Relaxed structures from a DFT study of Ga at the coincidence interface of Cu(111) with N-terminated WC-type TaN(0001)

They can include metastable forms and reference structures, such as a clean host or a free molecule. Learned potentials proposed many of the starting structures, and made any amorphous part.

A periodic cell (Cu83GaN36Ta27), relaxed in r2SCAN with the first 30 atoms held:
147
Lattice="7.5849 4.3791 0 -7.5849 4.3791 0 0 0 23.9352" pbc="T T T"
Ta 0.839 1.458 19.832
Ta -1.682 2.921 19.832
Ta 3.375 2.921 19.832
Ta -4.218 4.385 19.832
Ta 0.839 4.386 19.832
Ta 5.896 4.386 19.832
Ta -1.69 5.837 19.832
Ta 3.367 5.837 19.832
Ta 0.846 7.3 19.832
N -3.373 2.922 20.979
N 1.684 2.921 20.979
N -0.844 7.301 20.979
N -0.844 1.462 21.097
N -5.901 4.381 21.088
N -0.844 4.381 21.088
N 4.212 4.381 21.088
N -3.372 5.841 21.097
N 1.684 5.841 21.097
Cu 0.449 0.778 22.65
Cu -0.899 2.923 22.65
Cu 4.158 2.923 22.65
Cu -4.611 5.063 22.65
Cu 0.446 5.063 22.65
Cu 5.502 5.063 22.65
Cu -2.079 5.157 22.65
Cu 2.977 5.157 22.65
Cu 1.63 7.302 22.65
Cu -3.373 2.922 22.855
Cu 1.684 2.921 22.855
Cu -0.844 7.301 22.855
Cu -2.103 2.169 0.839
Cu 0.398 2.195 0.839
Cu 2.954 2.169 0.838
Cu -5.901 4.38 0.774
Cu -3.357 4.396 0.839
Cu -0.845 4.379 0.774
Cu 1.699 4.396 0.838
Cu 4.211 4.379 0.773
Cu 6.755 4.396 0.839
Cu 0.425 6.548 0.84
Cu -2.13 6.575 0.84
Cu 2.927 6.575 0.84
Cu -0.844 1.461 2.903
Cu 1.682 1.454 2.881
Cu -4.638 3.655 2.883
Cu -2.101 3.65 2.882
Cu 0.419 3.655 2.881
Cu 2.955 3.651 2.88
Cu 5.474 3.656 2.883
Cu -3.372 5.841 2.903
Cu -0.847 5.833 2.882
Cu 1.684 5.841 2.903
Cu 4.21 5.833 2.883
Cu 0.428 8.031 2.881
Cu 0.423 0.733 4.949
Cu -3.369 2.92 4.948
Cu -0.838 2.922 4.949
Cu 1.688 2.92 4.948
Cu 4.214 2.922 4.949
Cu -4.635 5.113 4.948
Cu -2.106 5.11 4.949
Cu 0.424 5.11 4.949
Cu 2.949 5.108 4.949
Cu 5.479 5.111 4.949
Cu -0.84 7.299 4.946
Cu 1.688 7.301 4.949
Cu -2.094 2.195 7.013
Cu 0.425 2.188 7.025
Cu 2.956 2.194 7.023
Cu -5.896 4.38 6.996
Cu -3.375 4.388 7.012
Cu -0.842 4.382 6.996
Cu 1.684 4.383 7.023
Cu 4.218 4.383 6.995
Cu 6.744 4.387 7.011
Cu -2.109 6.566 7.012
Cu 0.431 6.569 7.011
Cu 2.95 6.562 7.013
Cu 1.709 1.422 9.064
Cu -0.845 1.458 9.122
Cu -4.649 3.635 9.058
Cu 5.471 3.647 9.059
Cu -2.108 3.678 9.057
Cu 0.383 3.657 9.064
Cu 2.98 3.689 9.063
Cu -3.358 5.84 9.122
Cu -0.827 5.834 9.059
Cu 4.243 5.834 9.058
Cu 1.689 5.851 9.122
Cu 0.428 8.045 9.059
Cu -3.367 2.922 10.985
Ga 1.69 2.922 10.978
Cu -0.839 7.302 10.988
Cu 0.434 0.763 11.185
Cu -0.913 2.919 11.186
Cu 4.187 2.915 11.185
Cu -4.592 5.05 11.187
Cu 0.448 5.089 11.186
Cu 5.505 5.064 11.189
Cu -2.074 5.155 11.188
Cu 2.988 5.177 11.186
Cu 1.637 7.305 11.188
N -0.841 4.381 12.75
N -0.84 1.466 12.755
N -5.898 4.387 12.75
N 4.21 4.383 12.75
N -3.377 5.845 12.756
N 1.685 5.838 12.755
N -3.372 2.923 12.862
N 1.685 2.922 12.862
N -0.844 7.302 12.865
Ta 0.838 1.454 14.027
Ta -1.679 2.922 14.01
Ta 3.38 2.923 14.027
Ta -4.217 4.387 14.011
Ta 0.838 4.389 14.027
Ta 5.897 4.384 14.012
Ta -1.688 5.839 14.012
Ta 3.367 5.836 14.011
Ta 0.846 7.302 14.011
N -0.844 1.462 15.503
N -3.372 2.922 15.505
N 1.685 2.922 15.508
N -5.901 4.381 15.503
N -0.844 4.383 15.502
N 4.214 4.382 15.503
N -3.371 5.841 15.503
N 1.684 5.842 15.503
N -0.843 7.301 15.51
Ta 0.842 1.462 16.924
Ta -1.687 2.922 16.922
Ta 3.37 2.922 16.924
Ta -4.214 4.381 16.922
Ta 0.842 4.382 16.924
Ta 5.899 4.381 16.923
Ta -1.686 5.842 16.923
Ta 3.371 5.842 16.922
Ta 0.842 7.301 16.923
N -0.844 1.463 18.344
N -3.372 2.922 18.337
N 1.685 2.922 18.338
N -5.9 4.381 18.343
N -0.844 4.381 18.343
N 4.213 4.382 18.343
N -3.372 5.841 18.344
N 1.685 5.841 18.344
N -0.844 7.301 18.337

A periodic cell (Cu83GaN36Ta27), relaxed in r2SCAN with the first 30 atoms held:
147
Lattice="7.5849 4.3791 0 -7.5849 4.3791 0 0 0 23.9352" pbc="T T T"
Ta 0.839 1.458 19.832
Ta -1.682 2.921 19.832
Ta 3.375 2.921 19.832
Ta -4.218 4.385 19.832
Ta 0.839 4.386 19.832
Ta 5.896 4.386 19.832
Ta -1.69 5.837 19.832
Ta 3.367 5.837 19.832
Ta 0.846 7.3 19.832
N -3.373 2.922 20.979
N 1.684 2.921 20.979
N -0.844 7.301 20.979
N -0.844 1.462 21.097
N -5.901 4.381 21.088
N -0.844 4.381 21.088
N 4.212 4.381 21.088
N -3.372 5.841 21.097
N 1.684 5.841 21.097
Cu 0.449 0.778 22.65
Cu -0.899 2.923 22.65
Cu 4.158 2.923 22.65
Cu -4.611 5.063 22.65
Cu 0.446 5.063 22.65
Cu 5.502 5.063 22.65
Cu -2.079 5.157 22.65
Cu 2.977 5.157 22.65
Cu 1.63 7.302 22.65
Cu -3.373 2.922 22.855
Cu 1.684 2.921 22.855
Cu -0.844 7.301 22.855
Cu -2.102 2.169 0.837
Cu 0.398 2.195 0.837
Cu 2.955 2.169 0.838
Cu -5.901 4.379 0.774
Cu -3.357 4.397 0.838
Cu -0.844 4.379 0.772
Cu 1.7 4.397 0.836
Cu 4.212 4.38 0.774
Cu 6.756 4.396 0.839
Cu 0.426 6.547 0.837
Cu -2.13 6.575 0.839
Cu 2.928 6.574 0.84
Cu -0.842 1.462 2.901
Cu 1.683 1.454 2.88
Cu -4.636 3.656 2.881
Cu -2.099 3.652 2.878
Cu 0.421 3.655 2.876
Cu 2.957 3.652 2.88
Cu 5.477 3.656 2.882
Cu -3.371 5.842 2.904
Cu -0.846 5.833 2.879
Cu 1.687 5.841 2.9
Cu 4.214 5.834 2.881
Cu 0.429 8.028 2.88
Cu 0.423 0.726 4.944
Cu -3.366 2.922 4.948
Cu -0.838 2.922 4.943
Cu 1.688 2.92 4.943
Cu 4.217 2.923 4.948
Cu -4.635 5.111 4.947
Cu -2.107 5.111 4.948
Cu 0.424 5.11 4.942
Cu 2.956 5.113 4.944
Cu 5.483 5.11 4.949
Cu -0.84 7.297 4.947
Cu 1.692 7.299 4.948
Cu -2.1 2.189 7.011
Cu 0.423 2.17 7.003
Cu 2.962 2.191 7.014
Cu -5.895 4.377 6.997
Cu -3.375 4.389 7.015
Cu -0.845 4.384 6.989
Cu 1.698 4.391 7
Cu 4.22 4.381 6.998
Cu 6.742 4.382 7.017
Cu -2.109 6.564 7.016
Cu 0.433 6.575 7.011
Cu 2.953 6.565 7.018
Cu -0.846 1.45 9.135
Cu 1.719 1.427 9.07
Cu -4.65 3.642 9.066
Ga 0.406 3.644 9.065
Cu 5.464 3.646 9.067
Cu -2.115 3.675 9.065
Cu 2.981 3.674 9.071
Cu -3.363 5.842 9.132
Cu -0.829 5.842 9.066
Cu 4.234 5.825 9.066
Cu 1.697 5.855 9.137
Cu 0.432 8.054 9.066
Cu -3.37 2.922 10.991
Cu 1.693 2.921 10.995
Cu -0.838 7.304 10.992
Cu 0.447 0.776 11.204
Cu -0.905 2.917 11.209
Cu 4.165 2.918 11.196
Cu -4.602 5.068 11.195
Cu 0.455 5.077 11.211
Cu 5.507 5.062 11.196
Cu -2.082 5.162 11.203
Cu 2.983 5.163 11.204
Cu 1.637 7.306 11.196
N -0.843 1.463 12.76
N -5.899 4.384 12.752
N -0.843 4.385 12.752
N 4.214 4.384 12.752
N -3.372 5.843 12.759
N 1.685 5.844 12.761
N -3.372 2.922 12.867
N 1.684 2.922 12.869
N -0.843 7.304 12.868
Ta 0.84 1.459 14.017
Ta -1.681 2.924 14.016
Ta 3.376 2.924 14.016
Ta -4.216 4.387 14.015
Ta 0.84 4.385 14.019
Ta 5.896 4.386 14.016
Ta -1.688 5.839 14.016
Ta 3.368 5.838 14.016
Ta 0.847 7.302 14.015
N -0.844 1.463 15.505
N -3.371 2.922 15.51
N 1.685 2.923 15.51
N -5.9 4.382 15.504
N -0.844 4.382 15.504
N 4.213 4.382 15.504
N -3.372 5.842 15.505
N 1.685 5.842 15.505
N -0.844 7.302 15.51
Ta 0.842 1.463 16.924
Ta -1.687 2.922 16.924
Ta 3.37 2.922 16.924
Ta -4.215 4.382 16.924
Ta 0.842 4.382 16.924
Ta 5.899 4.382 16.924
Ta -1.686 5.842 16.924
Ta 3.37 5.842 16.924
Ta 0.842 7.301 16.924
N -0.844 1.463 18.344
N -3.372 2.922 18.338
N 1.685 2.922 18.338
N -5.9 4.382 18.343
N -0.844 4.382 18.343
N 4.213 4.382 18.343
N -3.372 5.842 18.344
N 1.685 5.842 18.344
N -0.844 7.301 18.337

A periodic cell (Cu83GaN36Ta27), relaxed in r2SCAN with the first 30 atoms held:
147
Lattice="7.5849 4.3791 0 -7.5849 4.3791 0 0 0 23.9352" pbc="T T T"
Ta 0.839 1.458 19.832
Ta -1.682 2.921 19.832
Ta 3.375 2.921 19.832
Ta -4.218 4.385 19.832
Ta 0.839 4.386 19.832
Ta 5.896 4.386 19.832
Ta -1.69 5.837 19.832
Ta 3.367 5.837 19.832
Ta 0.846 7.3 19.832
N -3.373 2.922 20.979
N 1.684 2.921 20.979
N -0.844 7.301 20.979
N -0.844 1.462 21.097
N -5.901 4.381 21.088
N -0.844 4.381 21.088
N 4.212 4.381 21.088
N -3.372 5.841 21.097
N 1.684 5.841 21.097
Cu 0.449 0.778 22.65
Cu -0.899 2.923 22.65
Cu 4.158 2.923 22.65
Cu -4.611 5.063 22.65
Cu 0.446 5.063 22.65
Cu 5.502 5.063 22.65
Cu -2.079 5.157 22.65
Cu 2.977 5.157 22.65
Cu 1.63 7.302 22.65
Cu -3.373 2.922 22.855
Cu 1.684 2.921 22.855
Cu -0.844 7.301 22.855
Cu -2.102 2.17 0.839
Cu 0.398 2.197 0.838
Cu 2.955 2.17 0.838
Cu -5.901 4.381 0.773
Cu -3.357 4.397 0.837
Cu -0.844 4.381 0.774
Cu 1.7 4.397 0.839
Cu 4.212 4.381 0.773
Cu 6.756 4.398 0.838
Cu 0.426 6.549 0.838
Cu -2.129 6.576 0.839
Cu 2.926 6.576 0.838
Cu -0.841 1.464 2.902
Cu 1.683 1.456 2.88
Cu -4.636 3.658 2.881
Cu -2.1 3.654 2.88
Cu 0.419 3.657 2.881
Cu 2.957 3.653 2.88
Cu 5.476 3.657 2.881
Cu -3.371 5.843 2.901
Cu -0.845 5.836 2.882
Cu 1.686 5.844 2.902
Cu 4.211 5.836 2.881
Cu 0.429 8.033 2.88
Cu 0.425 0.735 4.948
Cu -3.368 2.924 4.948
Cu -0.84 2.926 4.947
Cu 1.69 2.922 4.946
Cu 4.218 2.925 4.947
Cu -4.632 5.115 4.945
Cu -2.105 5.113 4.948
Cu 0.425 5.114 4.946
Cu 2.951 5.113 4.948
Cu 5.481 5.116 4.944
Cu -0.837 7.304 4.946
Cu 1.691 7.305 4.948
Cu -2.096 2.197 7.014
Cu 0.422 2.193 7.01
Cu 2.965 2.196 7.014
Cu -5.89 4.387 6.997
Cu -3.37 4.391 7.014
Cu -0.836 4.388 6.994
Cu 1.687 4.388 7.013
Cu 4.221 4.386 6.99
Cu 6.744 4.393 7.01
Cu -2.1 6.571 7.01
Cu 0.436 6.576 7.01
Cu 2.953 6.567 7.015
Cu 1.7 1.461 9.048
Cu -0.84 1.472 9.121
Cu -4.646 3.641 9.06
Cu -2.087 3.677 9.056
Cu 0.406 3.652 9.063
Cu 2.963 3.686 9.056
Cu 5.468 3.654 9.055
Cu -0.811 5.834 9.058
Cu 1.692 5.84 9.119
Cu 4.24 5.826 9.06
Cu -3.347 5.856 9.116
Cu 0.428 8.057 9.052
Cu -3.37 2.936 10.984
Cu 1.699 2.914 10.984
Cu -0.842 7.311 10.983
Cu 0.409 0.783 11.173
Cu -0.889 2.925 11.192
Cu 4.19 2.962 11.171
Ga -4.612 5.076 11.197
Cu 0.469 5.05 11.193
Cu 5.5 5.093 11.19
Cu -2.03 5.168 11.171
Cu 2.979 5.163 11.19
Cu 1.609 7.266 11.172
N -5.875 4.393 12.732
N -0.846 4.381 12.748
N -3.396 5.825 12.739
N -0.844 1.461 12.76
N 4.214 4.385 12.752
N 1.688 5.843 12.756
N -3.378 2.934 12.868
N 1.691 2.913 12.862
N -0.842 7.297 12.859
Ta 0.836 1.461 14.018
Ta -1.68 2.922 14.014
Ta 3.375 2.927 14.018
Ta -4.211 4.374 14.05
Ta 0.84 4.385 14.013
Ta 5.899 4.38 14.009
Ta -1.691 5.835 14.014
Ta 3.367 5.836 14.013
Ta 0.849 7.302 14.013
N -0.844 1.462 15.504
N -3.37 2.919 15.514
N 1.685 2.922 15.508
N -5.902 4.38 15.505
N -0.844 4.383 15.501
N 4.212 4.381 15.503
N -3.371 5.842 15.506
N 1.683 5.842 15.502
N -0.842 7.298 15.505
Ta 0.841 1.462 16.924
Ta -1.686 2.921 16.924
Ta 3.37 2.922 16.923
Ta -4.215 4.381 16.929
Ta 0.842 4.382 16.922
Ta 5.899 4.381 16.922
Ta -1.686 5.841 16.923
Ta 3.37 5.84 16.924
Ta 0.841 7.3 16.923
N -0.844 1.462 18.343
N -3.372 2.921 18.339
N 1.684 2.922 18.337
N -5.901 4.381 18.344
N -0.844 4.382 18.342
N 4.213 4.381 18.342
N -3.372 5.842 18.345
N 1.684 5.841 18.343
N -0.844 7.301 18.337

A periodic cell (Cu83GaN36Ta27), relaxed in r2SCAN with the first 30 atoms held:
147
Lattice="7.5849 4.3791 0 -7.5849 4.3791 0 0 0 23.9352" pbc="T T T"
Ta 0.839 1.458 19.832
Ta -1.682 2.921 19.832
Ta 3.375 2.921 19.832
Ta -4.218 4.385 19.832
Ta 0.839 4.386 19.832
Ta 5.896 4.386 19.832
Ta -1.69 5.837 19.832
Ta 3.367 5.837 19.832
Ta 0.846 7.3 19.832
N -3.373 2.922 20.979
N 1.684 2.921 20.979
N -0.844 7.301 20.979
N -0.844 1.462 21.097
N -5.901 4.381 21.088
N -0.844 4.381 21.088
N 4.212 4.381 21.088
N -3.372 5.841 21.097
N 1.684 5.841 21.097
Cu 0.449 0.778 22.65
Cu -0.899 2.923 22.65
Cu 4.158 2.923 22.65
Cu -4.611 5.063 22.65
Cu 0.446 5.063 22.65
Cu 5.502 5.063 22.65
Cu -2.079 5.157 22.65
Cu 2.977 5.157 22.65
Cu 1.63 7.302 22.65
Cu -3.373 2.922 22.855
Cu 1.684 2.921 22.855
Cu -0.844 7.301 22.855
Cu -2.102 2.17 0.837
Cu 0.399 2.197 0.838
Cu 2.955 2.17 0.838
Cu -5.901 4.38 0.773
Cu -3.358 4.397 0.838
Cu -0.844 4.38 0.773
Cu 1.7 4.397 0.838
Cu 4.212 4.38 0.773
Cu 6.756 4.397 0.837
Cu 0.426 6.549 0.838
Cu -2.129 6.575 0.839
Cu 2.927 6.576 0.839
Cu -0.842 1.464 2.897
Cu 1.684 1.457 2.879
Cu -4.637 3.658 2.881
Cu -2.1 3.653 2.879
Cu 0.42 3.657 2.88
Cu 2.959 3.654 2.88
Cu 5.478 3.658 2.88
Cu -3.37 5.843 2.901
Cu -0.844 5.834 2.881
Cu 1.687 5.843 2.9
Cu 4.213 5.835 2.88
Cu 0.429 8.032 2.879
Cu 0.424 0.734 4.943
Cu -3.37 2.924 4.946
Cu -0.839 2.924 4.943
Cu 1.693 2.925 4.945
Cu 4.22 2.924 4.947
Cu -4.633 5.116 4.946
Cu -2.106 5.111 4.947
Cu 0.426 5.112 4.946
Cu 2.953 5.114 4.947
Cu 5.482 5.114 4.944
Cu -0.838 7.298 4.946
Cu 1.688 7.303 4.947
Cu -2.104 2.2 7.003
Cu 0.432 2.193 7.002
Cu 2.964 2.196 7.016
Cu -5.891 4.381 6.991
Cu -3.373 4.391 7.015
Cu -0.839 4.388 6.991
Cu 1.688 4.391 7.016
Cu 4.215 4.381 6.991
Cu 6.743 4.378 7.003
Cu -2.106 6.563 7.016
Cu 0.433 6.571 7.016
Cu 2.949 6.567 7.017
Cu 1.724 1.447 9.066
Ga -0.837 1.465 9.133
Cu -4.648 3.645 9.065
Cu 5.454 3.634 9.067
Cu -2.102 3.69 9.067
Cu 0.411 3.662 9.067
Cu 2.957 3.675 9.064
Cu -3.365 5.844 9.131
Cu -0.82 5.831 9.065
Cu 1.691 5.844 9.133
Cu 4.221 5.825 9.067
Cu 0.442 8.044 9.067
Cu -3.37 2.923 10.993
Cu 1.69 2.926 10.993
Cu -0.837 7.3 10.993
Cu 0.46 0.782 11.209
Cu -0.897 2.929 11.21
Cu 4.161 2.919 11.195
Cu -4.599 5.066 11.194
Cu 0.455 5.072 11.195
Cu 5.506 5.059 11.21
Cu -2.078 5.164 11.195
Cu 2.975 5.159 11.195
Cu 1.639 7.298 11.196
N -0.844 1.464 12.761
N -5.898 4.382 12.753
N -0.842 4.386 12.753
N 4.212 4.384 12.753
N -3.372 5.843 12.758
N 1.685 5.843 12.758
N -3.372 2.922 12.868
N 1.684 2.924 12.868
N -0.842 7.303 12.868
Ta 0.841 1.458 14.018
Ta -1.681 2.924 14.018
Ta 3.376 2.923 14.015
Ta -4.216 4.386 14.015
Ta 0.841 4.386 14.015
Ta 5.897 4.385 14.018
Ta -1.689 5.837 14.016
Ta 3.368 5.838 14.015
Ta 0.847 7.302 14.015
N -0.843 1.463 15.505
N -3.371 2.922 15.51
N 1.685 2.922 15.51
N -5.9 4.382 15.504
N -0.844 4.382 15.504
N 4.213 4.381 15.504
N -3.372 5.842 15.505
N 1.685 5.842 15.505
N -0.843 7.301 15.51
Ta 0.842 1.463 16.924
Ta -1.687 2.922 16.924
Ta 3.37 2.922 16.924
Ta -4.214 4.382 16.924
Ta 0.842 4.381 16.924
Ta 5.899 4.381 16.924
Ta -1.686 5.842 16.924
Ta 3.371 5.842 16.924
Ta 0.842 7.301 16.924
N -0.844 1.462 18.344
N -3.372 2.922 18.338
N 1.685 2.922 18.338
N -5.9 4.382 18.343
N -0.844 4.382 18.343
N 4.213 4.382 18.343
N -3.372 5.841 18.344
N 1.684 5.841 18.344
N -0.844 7.301 18.338

A slab (Cu83GaN36Ta27), relaxed in r2SCAN with the first 30 atoms held:
147
Lattice="7.5849 4.3791 0 -7.5849 4.3791 0 0 0 35.15" pbc="T T F"
Ta 0.838 1.462 13.418
Ta -1.683 2.925 13.418
Ta 3.374 2.925 13.418
Ta -4.218 4.389 13.418
Ta 0.839 4.39 13.418
Ta 5.895 4.39 13.418
Ta -1.69 5.841 13.418
Ta 3.366 5.841 13.418
Ta 0.846 7.304 13.418
N -3.373 2.926 14.565
N 1.684 2.925 14.565
N -0.845 7.305 14.565
N -0.845 1.466 14.683
N -5.901 4.385 14.675
N -0.845 4.385 14.675
N 4.212 4.385 14.675
N -3.373 5.845 14.683
N 1.684 5.845 14.683
Cu 0.448 0.782 16.236
Cu -0.899 2.927 16.236
Cu 4.157 2.927 16.236
Cu -4.612 5.067 16.236
Cu 0.445 5.067 16.236
Cu 5.502 5.067 16.236
Cu -2.08 5.161 16.236
Cu 2.977 5.161 16.236
Cu 1.629 7.306 16.236
Cu -3.373 2.926 16.441
Cu 1.684 2.925 16.441
Cu -0.845 7.305 16.441
N -0.844 1.464 6.495
N -3.372 2.924 6.495
N 1.685 2.924 6.495
N -5.9 4.383 6.495
N -0.844 4.383 6.495
N 4.213 4.383 6.495
N -3.372 5.843 6.495
N 1.685 5.843 6.495
N -0.844 7.303 6.495
Ta 0.84 1.466 7.538
Ta -1.688 2.926 7.538
Ta 3.368 2.926 7.538
Ta -4.216 4.386 7.538
Ta 0.84 4.386 7.538
Ta 5.897 4.386 7.538
Ta -1.688 5.846 7.538
Ta 3.368 5.846 7.538
Ta 0.84 7.305 7.538
N -0.845 1.466 9.103
N -3.373 2.926 9.103
N 1.683 2.926 9.103
N -5.902 4.386 9.103
N -0.845 4.385 9.103
N 4.211 4.386 9.103
N -3.373 5.845 9.103
N 1.683 5.845 9.103
N -0.845 7.305 9.103
Ta 0.841 1.466 10.509
Ta -1.688 2.925 10.509
Ta 3.369 2.925 10.509
Ta -4.216 4.385 10.509
Ta 0.841 4.385 10.509
Ta 5.897 4.385 10.509
Ta -1.687 5.845 10.509
Ta 3.369 5.845 10.509
Ta 0.84 7.305 10.509
N -0.845 1.466 11.931
N -3.373 2.925 11.925
N 1.684 2.925 11.925
N -5.901 4.385 11.93
N -0.845 4.385 11.93
N 4.212 4.385 11.93
N -3.373 5.845 11.931
N 1.683 5.845 11.931
N -0.845 7.305 11.925
Cu -5.901 4.385 18.299
Cu -0.845 4.386 18.299
Cu 4.213 4.386 18.299
Cu -2.102 2.176 18.366
Cu 0.399 2.202 18.367
Cu 2.954 2.176 18.367
Cu -3.358 4.402 18.365
Cu 1.699 4.402 18.366
Cu 6.756 4.403 18.365
Cu -2.13 6.581 18.365
Cu 0.426 6.555 18.365
Cu 2.927 6.58 18.365
Cu -0.844 1.469 20.435
Cu 1.681 1.459 20.412
Cu -4.64 3.662 20.412
Cu -2.103 3.659 20.412
Cu 0.414 3.664 20.411
Cu 2.957 3.66 20.412
Cu 5.473 3.663 20.411
Cu -3.373 5.848 20.435
Cu -0.848 5.841 20.412
Cu 1.684 5.847 20.435
Cu 4.21 5.841 20.412
Cu 0.427 8.037 20.412
Cu 0.423 0.739 22.487
Cu -3.369 2.93 22.478
Cu -0.843 2.933 22.486
Cu 1.687 2.93 22.47
Cu 4.217 2.933 22.486
Cu -4.636 5.117 22.487
Cu -2.107 5.12 22.487
Cu 0.419 5.12 22.487
Cu 2.953 5.12 22.487
Cu 5.479 5.12 22.487
Cu -0.841 7.31 22.478
Cu 1.687 7.31 22.487
Cu 0.418 2.2 24.542
Cu 2.947 2.199 24.541
Cu 1.682 4.39 24.542
Cu -2.111 2.201 24.555
Cu -5.903 4.384 24.551
Cu -3.375 4.388 24.553
Cu -0.85 4.391 24.551
Cu 4.214 4.391 24.552
Cu 6.74 4.387 24.555
Cu -2.108 6.58 24.554
Cu 0.417 6.579 24.553
Cu 2.948 6.58 24.554
Cu -0.841 1.474 26.609
Cu 1.687 1.477 26.601
Cu -4.634 3.666 26.618
Cu -2.103 3.662 26.618
Cu 0.426 3.661 26.601
Cu 2.946 3.66 26.6
Cu 5.475 3.662 26.618
Cu 4.212 5.85 26.618
Cu -3.371 5.853 26.608
Cu -0.839 5.851 26.618
Cu 1.686 5.851 26.608
Cu 0.423 8.045 26.617
Cu 0.422 0.743 28.666
Cu -3.369 2.935 28.655
Cu -0.844 2.935 28.666
Cu 4.218 2.935 28.666
Cu -4.632 5.122 28.665
Cu -2.106 5.125 28.652
Cu 0.422 5.126 28.666
Cu 2.952 5.126 28.666
Cu 5.481 5.125 28.654
Cu -0.841 7.313 28.655
Cu 1.687 7.313 28.652
Ga 1.688 2.934 28.863

A slab (Cu84GaN36Ta27), relaxed in r2SCAN with the first 30 atoms held:
148
Lattice="7.5849 4.3791 0 -7.5849 4.3791 0 0 0 35.15" pbc="T T F"
Ta 0.838 1.462 13.418
Ta -1.683 2.925 13.418
Ta 3.374 2.925 13.418
Ta -4.218 4.389 13.418
Ta 0.839 4.39 13.418
Ta 5.895 4.39 13.418
Ta -1.69 5.841 13.418
Ta 3.366 5.841 13.418
Ta 0.846 7.304 13.418
N -3.373 2.926 14.565
N 1.684 2.925 14.565
N -0.845 7.305 14.565
N -0.845 1.466 14.683
N -5.901 4.385 14.675
N -0.845 4.385 14.675
N 4.212 4.385 14.675
N -3.373 5.845 14.683
N 1.684 5.845 14.683
Cu 0.448 0.782 16.236
Cu -0.899 2.927 16.236
Cu 4.157 2.927 16.236
Cu -4.612 5.067 16.236
Cu 0.445 5.067 16.236
Cu 5.502 5.067 16.236
Cu -2.08 5.161 16.236
Cu 2.977 5.161 16.236
Cu 1.629 7.306 16.236
Cu -3.373 2.926 16.441
Cu 1.684 2.925 16.441
Cu -0.845 7.305 16.441
Ga -0.001 0.005 4.993
N -0.799 1.387 6.423
N -5.992 4.384 6.422
N -0.798 7.383 6.422
N -3.373 2.927 6.486
N 1.674 2.909 6.501
N -0.846 4.386 6.485
N 4.231 4.386 6.501
N -3.372 5.843 6.486
N 1.673 5.862 6.5
Ta -1.677 2.907 7.52
Ta 3.369 2.925 7.538
Ta -4.237 4.386 7.52
Ta 0.84 4.386 7.538
Ta 3.369 5.846 7.538
Ta -1.678 5.864 7.52
Ta 0.859 1.497 7.598
Ta 5.861 4.386 7.598
Ta 0.858 7.276 7.597
N -0.85 1.475 9.092
N -3.371 2.929 9.098
N 1.685 2.927 9.117
N -5.891 4.386 9.091
N -0.848 4.385 9.098
N 4.21 4.385 9.117
N -3.371 5.842 9.098
N 1.684 5.843 9.117
N -0.85 7.296 9.092
Ta 0.84 1.465 10.513
Ta -1.689 2.928 10.502
Ta 3.37 2.924 10.512
Ta -4.213 4.385 10.502
Ta 0.839 4.385 10.512
Ta 5.898 4.385 10.513
Ta -1.689 5.843 10.502
Ta 3.37 5.847 10.512
Ta 0.84 7.306 10.513
N -0.846 1.467 11.932
N -3.372 2.927 11.924
N 1.683 2.925 11.926
N -5.9 4.385 11.931
N -0.846 4.386 11.929
N 4.212 4.385 11.931
N -3.372 5.844 11.93
N 1.683 5.845 11.932
N -0.846 7.303 11.925
Cu -5.903 4.384 18.298
Cu -0.846 4.384 18.299
Cu 4.211 4.384 18.299
Cu -2.104 2.174 18.366
Cu 0.397 2.199 18.366
Cu 2.953 2.174 18.366
Cu -3.359 4.4 18.366
Cu 1.698 4.4 18.366
Cu 6.754 4.4 18.366
Cu -2.131 6.579 18.366
Cu 0.424 6.554 18.366
Cu 2.926 6.579 18.366
Cu -0.847 1.465 20.436
Cu 1.679 1.457 20.412
Cu -4.643 3.659 20.412
Cu -2.103 3.655 20.412
Cu 0.414 3.659 20.412
Cu 2.953 3.655 20.412
Cu 5.47 3.659 20.412
Cu -3.375 5.844 20.436
Cu -0.849 5.836 20.412
Cu 1.681 5.844 20.436
Cu 4.207 5.836 20.412
Cu 0.425 8.034 20.412
Cu 0.419 0.734 22.488
Cu -3.374 2.924 22.475
Cu -0.845 2.927 22.487
Cu 1.683 2.924 22.475
Cu 4.211 2.926 22.487
Cu -4.64 5.113 22.488
Cu -2.109 5.113 22.487
Cu 0.417 5.113 22.487
Cu 2.948 5.113 22.487
Cu 5.473 5.113 22.487
Cu -0.845 7.303 22.475
Cu 1.683 7.306 22.487
Cu -2.111 2.195 24.549
Cu 0.419 2.195 24.55
Cu 2.946 2.195 24.549
Cu -3.374 4.383 24.55
Cu 1.682 4.383 24.55
Cu 6.739 4.383 24.55
Cu -2.109 6.575 24.55
Cu 0.418 6.574 24.549
Cu 2.948 6.574 24.55
Cu -5.903 4.384 24.552
Cu -0.846 4.384 24.552
Cu 4.21 4.384 24.552
Cu -0.844 1.467 26.609
Cu 1.684 1.466 26.61
Cu -4.636 3.656 26.61
Cu -2.108 3.656 26.61
Cu 0.42 3.656 26.61
Cu 2.948 3.656 26.61
Cu 5.477 3.656 26.61
Cu -3.372 5.846 26.609
Cu -0.844 5.846 26.61
Cu 1.685 5.846 26.609
Cu 4.213 5.846 26.61
Cu 0.42 8.035 26.61
Cu 0.419 0.736 28.652
Cu -3.373 2.926 28.652
Cu -0.845 2.926 28.652
Cu 1.683 2.926 28.652
Cu 4.211 2.926 28.652
Cu -4.638 5.115 28.652
Cu -2.11 5.115 28.652
Cu 0.419 5.115 28.652
Cu 2.947 5.115 28.652
Cu 5.475 5.115 28.652
Cu -0.845 7.305 28.652
Cu 1.683 7.305 28.652
